| Formula | Symmetry | System | Theory | Remark | Result |
|---|---|---|---|---|---|
| SrY4In5 | P4/mmm | (110) surface, film 10.6 angstroms in thickness | HSE12s | doubtful: it includes the strain energy of another functional's geometry | γ_surf 0.80 J/m² |
| Ru2IrNiAl4 | R-3m | neutral V_Al center (14-fold site), simulation box of 32 atoms | mTASK | - | electronic DOS in a window of about ±0.4 eV centered on the Fermi energy 0.282 states/eV per atom |